Calculated properties

crystal  system  method  remark  Zr 3d5/2 binding energy shift relative to the substrate peak [eV]  Zr 3d5/2 BE shift from the substrate line (initial-state part only) [eV]  Zr 3d5/2 XPS shift due to final-state effects, measured from the substrate's own peak [eV]
hydroxylated monoclinic ZrO2(-111), with 4.5 bridging OH per nm²  surface Zr atom (bonded to 6 O, and to Cl of the adsorbate; 1.6 Å below the adsorbate-free surface's top heavy atom) beside the adsorbed product of the step O-H* + TaCl5 → O-TaCl4* + HCl, coverage 0.75 per nm²  r²SCAN ΔSCF on r²SCAN+rVV10 geometries  its lab check passed, but had no case like this; the product may have lower forms; less sure for a transition metal in a compound  -0.20  -0.27  0.07